Computed values

[r2SCAN] PtFeP6 (100) [#201], no spin: WF = 4.9 eV